Relaxed structures from a DFT study of a Si vacancy near the interface of nitrided SiO2 on Si(110)

They can include metastable forms and reference structures, such as a clean host or a free molecule. Learned potentials proposed many of the starting structures, and made any amorphous part.

A periodic cell (H8N16O136Si309), relaxed in HSE06:
469
Lattice="10.8886 11.5491 0 -10.8886 11.5491 0 -0.726 -0.4287 31.4864" pbc="T T T"
Si 1.342 7.753 0.559
Si 1.325 19.306 0.555
Si 2.543 5.623 0.705
Si 2.537 17.181 0.704
Si -8.073 9.508 0.899
Si 2.825 9.511 0.908
Si -4.34 11.292 0.947
Si -3.147 13.285 0.877
Si 7.735 13.293 0.883
Si -2.912 5.489 0.963
Si -4.199 7.466 0.955
Si 6.672 7.464 0.978
Si -9.633 11.324 1.009
Si 1.272 11.328 1.008
Si 6.537 11.306 0.957
Si -2.929 17.034 0.963
Si 1.09 3.834 1.098
Si -2.908 9.418 1.07
Si 7.959 9.422 1.072
Si -8.524 13.411 1.079
Si 2.365 13.426 1.085
Si 1.083 15.392 1.105
Si -4.389 15.215 1.167
Si 6.507 15.23 1.187
Si -0.083 7.581 2.636
Si -0.11 19.137 2.619
Si -1.575 1.745 2.71
Si -1.555 13.288 2.694
Si -1.52 5.686 2.839
Si 3.834 5.673 2.76
Si -1.536 17.235 2.835
Si 3.832 17.237 2.755
Si -0.283 3.714 2.935
Si -5.576 7.509 2.872
Si 5.297 7.504 2.901
Si -6.924 9.437 2.914
Si 3.966 9.445 2.929
Si -1.5 9.458 2.931
Si -5.651 11.377 2.896
Si -0.138 11.387 2.897
Si 5.217 11.403 2.903
Si -0.285 15.27 2.946
Si -1.535 21.009 2.939
Si -0.166 22.932 2.897
Si -7.092 13.267 2.956
Si 3.795 13.303 2.966
Si -5.792 15.241 2.976
Si 5.111 15.267 3.008
Si 2.491 5.617 4.708
Si 1.163 7.544 4.689
Si -2.891 13.306 4.665
Si 7.979 13.326 4.691
Si -4.251 15.238 4.734
Si 2.483 17.194 4.699
Si 1.121 19.105 4.669
Si 1.152 3.677 4.786
Si -2.886 5.653 4.772
Si -4.255 7.543 4.806
Si 6.598 7.534 4.847
Si -2.857 9.435 4.845
Si -8.386 9.451 4.761
Si 2.521 9.46 4.786
Si 7.952 9.455 4.832
Si -9.768 11.364 4.849
Si -4.226 11.377 4.774
Si 1.163 11.393 4.844
Si 6.623 11.408 4.786
Si 1.138 15.252 4.811
Si 6.625 15.269 4.8
Si -2.917 17.195 4.759
Si -8.412 13.282 4.87
Si 2.49 13.322 4.887
Si 3.894 5.571 6.634
Si -1.572 13.329 6.637
Si -5.607 15.226 6.628
Si 3.872 17.18 6.63
Si -0.24 19.1 6.635
Si -1.564 1.777 6.651
Si -0.185 3.697 6.698
Si -1.528 5.625 6.702
Si -5.647 7.549 6.691
Si -0.087 7.488 6.717
Si 5.204 7.523 6.748
Si -7.01 9.467 6.674
Si 3.881 9.473 6.714
Si 10.607 11.349 6.738
Si -5.628 11.381 6.677
Si -0.21 11.395 6.738
Si 5.25 11.401 6.714
Si -6.986 13.306 6.72
Si -0.228 15.264 6.717
Si 5.26 15.268 6.711
Si -1.603 17.184 6.708
Si -1.491 9.424 6.772
Si 3.901 13.337 6.754
Si -1.662 20.972 6.789
Si 1.208 3.667 8.59
Si -2.9 5.645 8.62
Si -4.279 7.558 8.61
Si -8.383 9.464 8.585
Si -2.906 9.471 8.642
Si 2.533 9.466 8.644
Si -9.764 11.362 8.607
Si -4.274 11.393 8.606
Si 1.163 11.401 8.642
Si -8.393 13.258 8.608
Si -2.95 13.336 8.562
Si 7.972 13.342 8.589
Si -4.327 15.258 8.571
Si 1.154 15.257 8.612
Si 6.616 15.275 8.622
Si -2.993 17.194 8.633
Si 2.51 17.183 8.559
Si 1.138 19.099 8.56
Si 2.821 5.375 8.732
Si 1.362 7.412 8.681
Si 7.826 9.403 8.725
Si 6.595 11.411 8.654
Si 2.523 13.332 8.66
Si 6.374 7.451 8.796
Si -5.968 15.446 10.24
Si -1.526 1.828 10.501
Si -0.135 3.752 10.503
Si -1.518 5.667 10.532
Si -5.655 7.59 10.51
Si -0.132 7.577 10.518
Si -7.02 9.512 10.502
Si -1.527 9.497 10.548
Si -11.107 11.422 10.53
Si -5.646 11.429 10.522
Si -0.216 11.453 10.542
Si -7.021 13.352 10.499
Si -1.59 13.373 10.482
Si -0.222 15.295 10.511
Si 5.238 15.293 10.52
Si -1.597 17.217 10.532
Si 3.87 17.216 10.483
Si -0.222 19.135 10.503
Si 3.853 9.528 10.587
Si 5.242 11.438 10.586
Si 3.88 13.364 10.58
Si -1.597 21.049 10.565
Si 4.895 7.423 10.799
Si 2.857 5.98 12.216
Si -4.491 15.408 12.233
Si 1.38 3.925 12.3
Si -3.055 13.455 12.322
Si -2.912 5.697 12.438
Si -4.28 7.618 12.415
Si 1.214 7.664 12.45
Si -8.368 9.555 12.428
Si -9.724 11.486 12.432
Si -8.342 13.411 12.441
Si 7.98 13.39 12.402
Si 1.144 15.323 12.422
Si 6.62 15.31 12.413
Si -3.006 17.248 12.427
Si 2.507 17.252 12.4
Si 1.144 19.177 12.429
Si 6.543 7.632 12.471
Si -2.912 9.535 12.461
Si 7.937 9.538 12.488
Si 2.494 9.629 12.486
Si -4.292 11.461 12.451
Si 1.126 11.522 12.471
Si 6.614 11.479 12.501
Si 2.518 13.406 12.499
Si -0.136 3.833 14.181
Si -1.517 1.878 14.283
Si 3.953 5.76 14.284
Si -5.627 7.644 14.334
Si -6.976 9.577 14.33
Si -11.095 11.479 14.335
Si -0.279 11.521 14.34
Si -1.69 13.418 14.276
Si -5.684 15.329 14.252
Si -0.298 15.315 14.271
Si 5.233 15.307 14.302
Si 3.918 17.249 14.281
Si -1.541 5.71 14.357
Si -0.183 7.638 14.368
Si 5.283 7.687 14.431
Si -1.555 9.561 14.39
Si 3.914 9.609 14.373
Si -5.598 11.47 14.432
Si -7.002 13.376 14.395
Si 3.883 13.381 14.435
Si -1.62 17.251 14.353
Si -0.232 19.174 14.354
Si -1.565 21.113 14.401
Si 5.302 11.491 14.472
Si 1.143 3.789 16.107
Si 2.5 5.691 16.107
Si 1.099 15.325 16.123
Si 2.487 17.212 16.119
Si -4.194 7.67 16.206
Si 1.28 7.672 16.203
Si -8.353 9.607 16.22
Si 2.517 9.651 16.243
Si -2.968 13.398 16.25
Si 8.001 13.42 16.228
Si -4.323 15.301 16.151
Si 6.602 15.293 16.183
Si 1.262 19.195 16.181
Si -2.952 5.687 16.266
Si 6.718 7.704 16.274
Si -9.807 11.461 16.299
Si 1.035 11.491 16.3
Si -8.46 13.402 16.269
Si 2.407 13.41 16.294
Si -2.981 17.24 16.285
Si -2.812 9.561 16.393
Si 8.098 9.589 16.417
Si -4.28 11.426 16.439
Si 6.648 11.463 16.455
Si 3.934 5.695 17.927
Si 3.923 17.221 17.93
Si -0.148 3.826 18.034
Si -1.438 5.756 18.046
Si -5.674 7.6 17.974
Si 5.209 7.632 18.002
Si -5.679 15.305 18.047
Si -1.548 1.93 18.143
Si 0.012 7.559 18.13
Si -1.59 13.476 18.146
Si 5.226 15.297 18.062
Si -0.172 15.365 18.053
Si -1.453 17.298 18.054
Si 0.008 19.097 18.124
Si -7.103 9.419 18.201
Si 3.778 9.452 18.214
Si -7.15 13.367 18.21
Si 3.732 13.372 18.224
Si -0.253 -0.015 18.286
Si -5.813 11.486 18.314
Si -0.283 11.542 18.294
Si 5.094 11.511 18.324
Si -1.409 9.429 18.356
Si -1.388 20.983 18.364
H -2.428 2.009 19.342
O 0.933 4.016 19.277
H -2.467 13.553 19.347
O 0.915 15.549 19.291
O -4.577 15.594 19.272
O 6.312 15.591 19.297
O 3.202 5.872 19.392
O -8.136 8.937 19.408
O 2.755 8.965 19.43
O 3.203 17.401 19.399
O -4.982 7.508 19.457
O 5.866 7.563 19.499
O -10.182 11.842 19.582
O 0.689 11.852 19.583
O -1.808 5.969 19.663
N 0.661 7.14 19.74
O -2.27 9.072 19.72
O -1.818 17.522 19.67
N 0.656 18.678 19.736
O -2.255 20.628 19.725
O -5.276 11.978 19.846
O 5.617 12.002 19.86
N -7.737 12.991 19.869
N 3.145 12.991 19.881
Si 1.863 8.117 20.511
Si 1.858 19.658 20.502
Si -9.235 12.638 20.611
Si 1.643 12.636 20.617
Si -0.601 6.381 20.705
Si -0.606 17.929 20.708
Si -6.283 12.866 20.809
Si 4.598 12.875 20.825
Si 1.043 3.959 20.898
Si 1.032 15.502 20.913
Si -4.903 15.617 20.868
Si 5.979 15.619 20.89
Si 3.446 5.724 20.989
Si -4.985 7.17 21.029
Si 3.438 17.267 20.997
Si 5.904 7.175 21.057
O -5.949 14.423 21.078
O 4.925 14.432 21.101
Si -2.355 8.497 21.24
Si -2.349 20.049 21.243
O 0.901 2.388 21.255
N -5.71 5.582 21.302
O 0.895 13.931 21.273
N -5.703 17.127 21.292
O 2.504 4.474 21.41
O 1.109 9.268 21.375
O 2.493 16.021 21.422
O 1.115 20.824 21.356
O -3.469 7.353 21.475
O -3.46 18.9 21.471
N -0.226 4.928 21.577
N -0.236 16.476 21.583
O -3.582 3.586 21.692
N 2.841 7.207 21.657
O -1.062 7.612 21.664
O -3.576 15.131 21.673
N 2.83 18.752 21.655
O -1.055 19.164 21.667
O -5.74 8.328 21.88
O 5.168 8.313 21.946
O -8.904 11.698 21.87
O 1.979 11.69 21.87
O -2.604 9.8 22.136
O 8.278 9.8 22.14
O -6.228 12.241 22.291
O 4.659 12.245 22.305
O -2.652 12.489 22.308
O 8.236 12.49 22.315
Si 1.707 10.248 22.502
Si -9.18 10.251 22.49
Si -3.095 2.456 22.776
Si -7.084 8.157 22.757
Si 3.799 8.151 22.783
Si -3.1 14.005 22.765
O -7.808 9.574 23.02
O 3.079 9.573 23.032
Si -0.888 4.542 23.138
Si -2.847 11.055 23.098
Si 8.04 11.055 23.104
Si -0.903 16.094 23.142
O -1.724 3.141 23.328
O -1.736 14.691 23.33
O -1.91 5.693 23.63
O -1.929 17.244 23.628
O -10.215 10.428 23.682
O 0.677 10.429 23.696
O -4.353 11.071 23.702
O 6.535 11.074 23.711
Si -5.384 12.326 23.671
Si 5.507 12.331 23.683
O -4.421 13.677 23.71
O 6.474 13.678 23.724
O 0.459 4.491 24.049
O 0.442 16.043 24.055
O -6.669 7.594 24.222
O 4.187 7.582 24.254
O -1.83 10.873 24.33
O 9.06 10.87 24.332
O -4.162 6.832 24.519
O -4.173 18.401 24.521
Si -2.749 6.15 24.943
Si -0.349 10.609 24.899
O -6.469 12.211 24.879
O 4.422 12.223 24.891
Si -2.76 17.714 24.941
Si -0.344 22.16 24.892
Si -5.585 6.989 25.269
Si 5.296 6.992 25.284
Si 0.902 5.165 25.441
O 0.764 6.797 25.428
Si 0.893 16.712 25.446
O 0.763 18.345 25.434
O -6.134 5.546 25.686
O 4.777 5.539 25.702
O -1.87 7.268 25.706
O -1.871 18.833 25.689
O 0.043 0.378 25.754
O 2.369 4.615 25.849
H -3.026 4.995 25.806
O -0.241 9.28 25.822
O 0.04 11.925 25.761
H -3.036 16.567 25.814
O -0.228 20.833 25.818
O 2.358 16.154 25.851
Si -0.395 7.705 26.164
Si -0.397 19.26 26.16
O -5.874 10.137 26.323
O 5.005 10.146 26.331
Si -6.744 11.473 26.298
Si 4.144 11.487 26.31
O -0.253 4.706 26.48
O -0.261 16.259 26.489
Si 3.803 4.689 26.632
Si 3.794 16.244 26.629
O -5.362 7.74 26.697
O 5.518 7.747 26.71
O -8.258 11.016 26.713
O 2.628 11.037 26.724
O -6.241 14.868 26.853
O 4.65 14.881 26.86
Si -0.431 0.762 27.249
Si -0.437 12.311 27.254
Si -5.266 9.163 27.444
O -1.915 11.654 27.405
O 8.978 11.66 27.405
O -0.454 2.34 27.514
Si 5.618 9.173 27.451
O -6.196 12.39 27.494
O 4.697 12.403 27.506
O -0.467 13.889 27.516
O -3.74 9.629 27.695
O 7.146 9.64 27.689
O -0.287 7.463 27.761
O -0.305 19.019 27.757
Si -0.202 3.891 27.856
Si -0.209 15.439 27.862
O 3.539 5.322 28.102
Si -8.977 10.699 28.148
Si -6.051 13.858 28.105
Si 4.842 13.873 28.114
O 3.525 16.883 28.097
Si 1.909 10.708 28.156
O -10.257 11.662 28.291
O 0.625 11.666 28.299
O -9.399 9.162 28.418
O 1.494 9.168 28.419
Si -2.685 10.629 28.385
Si 8.199 10.638 28.383
O 1.245 4.137 28.507
O 1.242 15.675 28.509
O -1.305 4.498 28.872
O -6.094 9.182 28.865
O 4.798 9.197 28.875
O -1.305 16.052 28.88
Si 0.685 7.866 28.982
O -4.694 13.816 28.984
O 6.199 13.835 28.995
Si 0.669 19.415 28.979
Si 2.296 5.193 29.142
O -1.548 9.71 29.065
O -7.256 14.258 29.085
O 3.643 14.275 29.099
Si 2.285 16.742 29.139
O -1.56 21.263 29.067
O 1.731 6.685 29.272
O -7.917 11.017 29.347
O 1.705 18.228 29.269
O 2.965 11.026 29.358
O -3.453 11.528 29.483
O 7.427 11.536 29.478
O -2.295 2.364 29.837
O -2.304 13.92 29.833
Si -3.648 13.055 29.989
Si 7.242 13.061 29.994
Si -6.895 9.961 30.058
Si 3.993 9.974 30.067
Si -1.761 3.822 30.264
Si -1.774 15.376 30.268
N -0.102 8.007 30.526
H -8.16 12.507 30.528
H 2.728 12.522 30.535
N -0.119 19.557 30.523
Si -1.21 9.321 30.589
Si -7.456 14.639 30.641
Si -1.229 20.87 30.591
N 2.638 4.629 30.727
Si 3.434 14.654 30.654
N 2.632 16.189 30.727
O -2.814 4.778 31.032
O -5.903 10.81 31.002
O 4.979 10.832 31.009
O -2.832 16.332 31.028
O -7.784 9.028 31.052
O 3.116 9.034 31.063
O -0.492 3.519 31.19
H -5.792 7.084 31.23
N -8.25 13.259 31.204
N 2.642 13.272 31.213
O -0.513 15.074 31.206
H 5.056 7.077 31.27
O -2.593 8.911 31.288
O -0.552 10.636 31.279
O -6.004 14.885 31.283
O 4.874 14.911 31.316
O -2.613 20.462 31.291
O -0.57 22.185 31.282

A periodic cell (H8N16O136Si309, charge -1, net moment 1 μB), relaxed in HSE06:
469
Lattice="10.8886 11.5491 0 -10.8886 11.5491 0 -0.726 -0.4287 31.4864" pbc="T T T"
Si 1.328 7.762 0.558
Si 1.316 19.314 0.563
Si 2.536 5.635 0.706
Si 2.527 17.187 0.71
Si -8.084 9.521 0.904
Si 2.812 9.518 0.909
Si -4.354 11.306 0.95
Si -3.159 13.297 0.886
Si 7.727 13.3 0.885
Si -2.925 5.5 0.957
Si -4.212 7.478 0.952
Si 6.666 7.474 0.983
Si -9.644 11.336 1.015
Si 1.256 11.337 1.012
Si 6.528 11.312 0.957
Si -2.937 17.043 0.97
Si 1.075 3.85 1.097
Si -2.92 9.432 1.064
Si 7.953 9.431 1.077
Si -8.541 13.426 1.084
Si 2.351 13.432 1.09
Si 1.073 15.4 1.112
Si -4.401 15.226 1.184
Si 6.497 15.238 1.184
Si -0.101 7.597 2.625
Si -0.121 19.147 2.628
Si -1.583 1.756 2.711
Si -1.574 13.307 2.711
Si -1.535 5.698 2.832
Si 3.821 5.689 2.757
Si -1.55 17.246 2.847
Si 3.822 17.248 2.757
Si -0.295 3.727 2.934
Si -5.591 7.523 2.869
Si 5.291 7.514 2.905
Si -6.937 9.453 2.918
Si -1.519 9.475 2.926
Si 3.956 9.452 2.926
Si -5.675 11.403 2.891
Si -0.156 11.402 2.901
Si 5.206 11.409 2.9
Si 10.715 11.395 2.905
Si -1.542 21.021 2.946
Si -7.112 13.291 2.962
Si 3.786 13.311 2.966
Si -5.801 15.261 3
Si -0.295 15.284 2.953
Si 5.099 15.276 3.004
Si 2.481 5.636 4.703
Si 1.143 7.56 4.671
Si -2.915 13.334 4.683
Si 7.965 13.333 4.688
Si 2.475 17.205 4.704
Si 1.114 19.117 4.678
Si 1.138 3.696 4.786
Si -2.906 5.665 4.764
Si -4.272 7.559 4.801
Si -8.395 9.466 4.768
Si -2.901 9.473 4.824
Si 2.51 9.469 4.781
Si 7.947 9.466 4.841
Si -4.259 11.41 4.769
Si 1.154 11.402 4.842
Si 6.612 11.416 4.783
Si -4.285 15.265 4.787
Si 1.131 15.263 4.815
Si 6.613 15.278 4.794
Si -2.93 17.208 4.774
Si 6.587 7.547 4.856
Si -9.773 11.381 4.857
Si -8.421 13.303 4.883
Si 2.481 13.332 4.888
Si -1.576 1.786 6.642
Si -1.579 13.34 6.646
Si 3.868 17.192 6.631
Si -0.246 19.11 6.644
Si -0.204 3.705 6.696
Si -1.546 5.637 6.685
Si 3.831 5.605 6.659
Si -0.166 7.547 6.658
Si -5.656 7.564 6.693
Si -7.015 9.486 6.68
Si -1.544 9.466 6.739
Si 3.872 9.481 6.71
Si -5.64 11.406 6.688
Si -0.222 11.409 6.732
Si 5.242 11.407 6.712
Si -6.997 13.334 6.738
Si -5.641 15.267 6.697
Si -0.235 15.275 6.722
Si 5.254 15.277 6.71
Si -1.611 17.194 6.722
Si 5.184 7.525 6.75
Si 10.61 11.368 6.753
Si 3.896 13.345 6.753
Si -1.662 20.986 6.8
Si 1.201 3.733 8.568
Si -2.903 5.65 8.613
Si 1.248 7.483 8.585
Si -4.281 7.563 8.607
Si -8.383 9.491 8.594
Si -2.918 9.484 8.639
Si 2.51 9.479 8.628
Si -9.742 11.412 8.619
Si -4.278 11.405 8.614
Si 1.162 11.415 8.633
Si 6.594 11.408 8.65
Si -8.374 13.327 8.642
Si -2.952 13.35 8.572
Si 7.969 13.341 8.585
Si -4.343 15.253 8.645
Si 1.154 15.271 8.613
Si 6.616 15.276 8.617
Si -3 17.183 8.648
Si 2.509 17.197 8.561
Si 1.141 19.119 8.565
Si 2.671 5.556 8.709
Si 7.814 9.391 8.729
Si 2.519 13.345 8.658
Si 6.357 7.433 8.8
Si -5.851 15.438 10.436
Si -1.52 1.832 10.493
Si -0.13 3.756 10.487
Si -1.515 5.67 10.522
Si -5.652 7.581 10.511
Si -0.145 7.593 10.495
Si -7.009 9.505 10.506
Si -1.535 9.502 10.546
Si -11.103 11.425 10.529
Si -5.644 11.423 10.534
Si -0.207 11.448 10.539
Si -6.964 13.37 10.524
Si -1.575 13.363 10.488
Si -0.217 15.292 10.515
Si 5.24 15.285 10.517
Si -1.59 17.215 10.54
Si 3.875 17.209 10.483
Si -0.217 19.135 10.507
Si 3.855 9.501 10.566
Si 5.236 11.42 10.575
Si 3.885 13.354 10.573
Si -1.593 21.05 10.56
Si 4.868 7.373 10.797
Si 2.938 5.958 12.114
Si 1.411 3.922 12.268
Si -4.37 15.312 12.304
Si -2.904 5.686 12.431
Si -4.271 7.606 12.414
Si 1.251 7.628 12.403
Si -8.359 9.549 12.429
Si -9.712 11.483 12.43
Si -8.323 13.402 12.437
Si -2.974 13.397 12.378
Si 7.985 13.376 12.392
Si 1.155 15.312 12.423
Si 6.628 15.298 12.406
Si -2.981 17.224 12.447
Si 2.514 17.244 12.401
Si 1.154 19.172 12.43
Si 6.548 7.603 12.453
Si -2.906 9.524 12.464
Si 7.942 9.514 12.482
Si 2.507 9.61 12.47
Si -4.276 11.445 12.461
Si 1.142 11.503 12.467
Si 6.62 11.461 12.488
Si 2.527 13.394 12.495
Si -0.109 3.822 14.155
Si 3.977 5.734 14.235
Si -1.502 1.871 14.269
Si -1.52 5.694 14.341
Si -5.617 7.635 14.332
Si -0.149 7.614 14.333
Si -6.964 9.569 14.331
Si -11.086 11.468 14.331
Si -1.629 13.373 14.313
Si -5.645 15.306 14.266
Si -0.277 15.299 14.28
Si 5.244 15.296 14.297
Si 3.93 17.24 14.279
Si 5.3 7.664 14.418
Si -1.527 9.535 14.38
Si 3.931 9.587 14.357
Si -5.585 11.461 14.437
Si -0.234 11.484 14.357
Si -6.987 13.368 14.396
Si 3.897 13.367 14.428
Si -1.593 17.241 14.362
Si -0.214 19.166 14.361
Si -1.555 21.101 14.394
Si 5.313 11.474 14.462
Si 1.16 3.779 16.091
Si 2.533 5.67 16.076
Si 1.12 15.313 16.127
Si 2.503 17.202 16.121
Si 1.304 7.647 16.182
Si -4.179 7.657 16.202
Si -8.339 9.599 16.221
Si 2.549 9.622 16.237
Si 8.016 13.409 16.215
Si -4.301 15.281 16.168
Si 6.618 15.283 16.175
Si 1.279 19.187 16.185
Si -2.933 5.675 16.252
Si 6.731 7.687 16.266
Si -9.796 11.452 16.295
Si 1.075 11.461 16.309
Si -8.446 13.391 16.267
Si -2.944 13.379 16.264
Si 2.428 13.395 16.29
Si -2.964 17.226 16.288
Si -2.791 9.544 16.383
Si 8.109 9.574 16.412
Si -4.261 11.411 16.441
Si 6.663 11.451 16.445
Si 3.951 5.68 17.914
Si 3.94 17.213 17.929
Si -0.133 3.818 18.017
Si -1.423 5.745 18.033
Si -5.66 7.593 17.971
Si 5.229 7.615 17.998
Si -1.533 1.921 18.131
Si 0.032 7.544 18.112
Si -5.66 15.291 18.053
Si 5.244 15.289 18.056
Si -0.155 15.354 18.056
Si -1.438 17.286 18.055
Si 0.022 19.086 18.124
Si -7.089 9.413 18.201
Si 3.802 9.435 18.21
Si -7.137 13.356 18.209
Si 3.752 13.361 18.218
Si -1.565 13.459 18.157
Si -0.241 -0.025 18.28
Si -1.388 9.415 18.343
Si -5.796 11.476 18.315
Si -0.256 11.525 18.292
Si 5.113 11.499 18.318
Si -1.378 20.971 18.359
H -2.412 2.005 19.331
O 0.942 4.008 19.268
O 0.931 15.544 19.297
O -4.565 15.582 19.286
O 6.328 15.585 19.295
O 3.217 5.861 19.381
O -8.12 8.931 19.412
O 2.771 8.96 19.427
H -2.427 13.529 19.369
O 3.219 17.39 19.399
O -4.975 7.506 19.46
O 5.887 7.541 19.497
O -10.173 11.832 19.581
O 0.706 11.835 19.591
O -1.794 5.962 19.652
N 0.675 7.133 19.73
O -2.25 9.06 19.71
O -1.803 17.512 19.674
N 0.67 18.671 19.74
O -2.244 20.616 19.724
O -5.264 11.969 19.852
O 5.634 11.99 19.858
N -7.726 12.981 19.87
N 3.162 12.984 19.877
Si 1.874 8.111 20.502
Si 1.872 19.651 20.502
Si -9.226 12.63 20.607
Si 1.662 12.627 20.615
Si -0.588 6.376 20.692
Si -0.592 17.921 20.709
Si -6.274 12.856 20.811
Si 4.615 12.865 20.819
Si 1.051 3.951 20.888
Si 1.047 15.494 20.916
Si -4.897 15.608 20.877
Si 5.993 15.612 20.885
Si 3.454 5.716 20.978
Si -4.971 7.162 21.029
Si 3.453 17.26 20.997
Si 5.915 7.163 21.056
O -5.94 14.412 21.09
O 4.943 14.423 21.099
O 0.909 2.381 21.249
Si -2.34 8.488 21.229
Si -2.339 20.037 21.24
N -5.695 5.574 21.302
O 0.914 13.922 21.276
N -5.697 17.119 21.297
O 2.511 4.467 21.402
O 1.121 9.261 21.371
O 2.507 16.016 21.428
O 1.127 20.815 21.36
O -3.454 7.344 21.47
O -3.45 18.89 21.478
N -0.217 4.922 21.569
N 2.85 7.199 21.649
N -0.223 16.467 21.588
O -3.567 3.581 21.689
O -1.048 7.604 21.656
O -3.569 15.128 21.686
N 2.846 18.746 21.655
O -1.045 19.155 21.669
O -5.721 8.317 21.889
O 5.176 8.304 21.941
O -8.9 11.694 21.872
O 2.002 11.682 21.87
O -2.597 9.793 22.125
O 8.285 9.791 22.136
O -6.221 12.231 22.295
O 4.675 12.238 22.302
O -2.647 12.482 22.306
O 8.246 12.483 22.311
Si -9.167 10.246 22.491
Si 1.719 10.241 22.498
Si -3.083 2.45 22.771
Si 3.806 8.139 22.776
Si -7.071 8.151 22.758
Si -3.092 13.997 22.77
O -7.792 9.572 23.015
O 3.087 9.56 23.032
Si -0.881 4.539 23.129
Si -2.842 11.045 23.09
Si 8.049 11.047 23.098
Si -0.894 16.085 23.144
O -1.711 3.134 23.323
O -1.724 14.68 23.333
O -1.908 5.686 23.622
O -1.924 17.233 23.63
O -10.196 10.42 23.69
O 0.687 10.431 23.691
O -4.346 11.061 23.7
O 6.547 11.069 23.712
Si -5.376 12.317 23.673
Si 5.519 12.326 23.68
O -4.41 13.666 23.717
O 6.488 13.673 23.723
O 0.464 4.495 24.044
O 0.447 16.039 24.062
O -6.664 7.593 24.228
O 4.193 7.57 24.248
O -1.823 10.863 24.321
O 9.073 10.863 24.323
O -4.16 6.824 24.52
O -4.169 18.393 24.524
Si -2.742 6.148 24.936
Si -0.341 10.61 24.891
O -6.461 12.208 24.882
O 4.432 12.223 24.888
Si -2.754 17.709 24.942
Si -0.334 22.157 24.891
Si -5.581 6.988 25.275
Si 5.299 6.987 25.284
Si 0.904 5.166 25.438
O 0.77 6.798 25.428
O 0.767 18.346 25.438
Si 0.894 16.713 25.451
O -6.134 5.549 25.696
O 4.781 5.536 25.71
O -1.864 7.273 25.688
O -1.867 18.833 25.683
O 0.043 0.378 25.752
O 2.37 4.614 25.847
H -3.012 4.997 25.806
O -0.231 9.282 25.817
O 0.035 11.929 25.755
H -3.029 16.566 25.82
O -0.224 20.833 25.821
O 2.358 16.155 25.858
Si -0.391 7.708 26.158
Si -0.395 19.261 26.162
O -5.885 10.134 26.327
O 5.001 10.145 26.331
Si -6.745 11.475 26.302
Si 4.145 11.49 26.307
O -0.255 4.708 26.473
O -0.264 16.264 26.492
Si 3.801 4.688 26.636
Si 3.793 16.247 26.638
O -5.353 7.742 26.701
O 5.519 7.748 26.708
O -8.263 11.025 26.713
O 2.626 11.042 26.718
O -6.247 14.865 26.859
O 4.648 14.884 26.866
Si -0.436 0.764 27.246
Si -0.442 12.316 27.248
O -1.921 11.662 27.4
O 8.973 11.659 27.399
O -0.464 2.342 27.506
Si -5.271 9.166 27.451
Si 5.613 9.174 27.452
O -6.195 12.39 27.499
O 4.697 12.405 27.504
O -0.471 13.894 27.512
O -3.747 9.641 27.698
O 7.14 9.643 27.692
O -0.296 7.469 27.755
O -0.311 19.022 27.76
Si -0.211 3.894 27.851
Si -0.215 15.444 27.866
O 3.531 5.324 28.103
Si -8.983 10.703 28.147
Si 1.905 10.712 28.149
Si -6.056 13.859 28.114
Si 4.837 13.874 28.119
O 3.522 16.885 28.105
O -10.263 11.668 28.289
O 0.622 11.67 28.291
O -9.407 9.167 28.416
O 1.489 9.172 28.411
Si -2.69 10.64 28.387
Si 8.195 10.642 28.384
O 1.237 4.139 28.501
O 1.237 15.681 28.511
O -1.317 4.503 28.861
O -6.101 9.184 28.869
O 4.789 9.197 28.873
O -1.312 16.056 28.882
Si 0.676 7.872 28.978
O -4.7 13.822 28.994
O 6.192 13.838 29
Si 0.662 19.421 28.984
Si 2.285 5.196 29.141
O -1.551 9.721 29.06
O -7.261 14.26 29.093
O 3.632 14.272 29.099
Si 2.279 16.747 29.145
O -1.565 21.269 29.069
O 1.72 6.689 29.261
O -7.923 11.022 29.345
O 1.701 18.234 29.267
O 2.962 11.03 29.351
O -3.454 11.538 29.486
O 7.424 11.544 29.476
O -2.301 2.372 29.837
O -2.31 13.927 29.836
Si -3.653 13.062 30.001
Si 7.238 13.067 30
Si -6.903 9.968 30.062
Si 3.985 9.977 30.066
Si -1.773 3.834 30.259
Si -1.78 15.382 30.274
N -0.112 8.015 30.519
H -8.178 12.514 30.532
H 2.71 12.525 30.536
N -0.126 19.564 30.525
Si -1.22 9.329 30.586
Si -7.468 14.645 30.648
Si -1.234 20.877 30.595
N 2.626 4.635 30.724
Si 3.421 14.655 30.654
N 2.622 16.193 30.731
O -2.831 4.788 31.02
O -5.91 10.823 30.997
O 4.974 10.834 31.005
O -2.838 16.338 31.034
O -7.794 9.04 31.056
O 3.1 9.043 31.059
O -0.501 3.544 31.184
H -5.804 7.096 31.225
N -8.268 13.267 31.206
N 2.624 13.277 31.212
O -0.517 15.08 31.206
H 5.055 7.089 31.271
O -2.609 8.923 31.276
O -0.562 10.644 31.277
O -6.023 14.893 31.302
O 4.864 14.909 31.311
O -2.619 20.471 31.293
O -0.577 22.194 31.283
